At the r2SCAN + harmonic transition-state theory level, a Si dangling bond (backed by three Si) near the interface of SiO2 on Si(001) (0.7 Å into the Si from interface 2, total charge 0, reaction: Si-F + H2O → Si-OH + HF) (remark: one path at one site in one model; only H's modes are counted, with one too many at the saddle; no tunnelling; not checked against measurements) shows a hydrogen-to-deuterium isotope effect on the forward reaction rate at 125 °C of 2.4, a hydrogen-to-deuterium isotope effect on the forward reaction rate at 400 °C of 1.6, a kH/kD for the reverse reaction at 125 °C of 1.9 and a kH/kD for the reverse reaction at 400 °C of 1.4.
According to r2SCAN + harmonic transition-state theory, an O vacancy near the SiO2/Al0.25Ga0.75N interface, polar faces of Al0.25Ga0.75N (3.0 Å into the amorphous SiO2 from interface 1, the metal face, (0001), of Al0.25Ga0.75N against SiO2, total charge 0, reaction: Si-Si + a free H atom → Si• + H-Si, or a bridge of H) (remark: one path at one site in one model; only H's modes are counted; no tunnelling; not checked against measurements) has a hydrogen-to-deuterium isotope effect on the forward reaction rate at 125 °C of 1.3, a hydrogen-to-deuterium isotope effect on the forward reaction rate at 400 °C of 1.4, a kH/kD for the reverse reaction at 125 °C of 4.0 and a kH/kD for the reverse reaction at 400 °C of 2.2.
At the r2SCAN + harmonic transition-state theory level, an O vacancy near an interface of the HfO2/SiO2/Si(110) stack (0.1 Å into the amorphous HfO2 from interface 2, the first interface of SiO2 with HfO2, total charge +1, reaction: H in the O vacancy → the vacancy + H on a nearby anion) (remark: one path at one site in one model; an end point may not be fully relaxed; only H's modes are counted; no tunnelling; not checked against measurements) shows a hydrogen-to-deuterium isotope effect on the forward reaction rate at 125 °C of 2.1 and a hydrogen-to-deuterium isotope effect on the forward reaction rate at 400 °C of 1.7.
At the r2SCAN+rVV10 + harmonic transition-state theory level, an O vacancy near the interface of amorphous HfO2 on one-layer WSe2 (1.5 Å into the amorphous HfO2 from interface 2, total charge +1, reaction: H in the O vacancy → the vacancy + H on a nearby anion) (remark: one path at one site in one model; may include a change elsewhere in the stack; only H's modes are counted; no tunnelling; not checked against measurements) shows a hydrogen-to-deuterium isotope effect on the forward reaction rate at 125 °C of 1.8, a hydrogen-to-deuterium isotope effect on the forward reaction rate at 400 °C of 1.6, a kH/kD for the reverse reaction at 125 °C of 5.1 and a kH/kD for the reverse reaction at 400 °C of 2.8.
At the r2SCAN+rVV10 + harmonic transition-state theory level, a dangling O bond (O bonded to only one Al) near the amorphous Al2O3/single-layer MoS2 interface (0.9 Å into the amorphous Al2O3 from interface 2, total charge 0, reaction: O-H + H′2 → O-H′ + HH′) (remark: one path at one site in one model; only H's modes are counted; no tunnelling; not checked against measurements) shows a hydrogen-to-deuterium isotope effect on the forward reaction rate at 125 °C of 1.0, a hydrogen-to-deuterium isotope effect on the forward reaction rate at 400 °C of 1.4, a kH/kD for the reverse reaction at 125 °C of 1.0 and a kH/kD for the reverse reaction at 400 °C of 1.4.
At the r2SCAN + harmonic transition-state theory level, a Si dangling bond (backed by two Si and one Ge, a centre of the Pb family) near the interface of SiO2 on Si0.5Ge0.5(001) strained to Si (0.9 Å into the Si0.5Ge0.5 from interface 1, total charge -1, reaction: Si-H + H in a bond of the channel → bare Si + H2) (remark: one path at one site in one model; the bonds that change differ from those named; only H's modes are counted; no tunnelling; the same calculation in HSE06 missed its lab check) shows a hydrogen-to-deuterium isotope effect on the forward reaction rate at 125 °C of 2.8 and a hydrogen-to-deuterium isotope effect on the forward reaction rate at 400 °C of 2.0.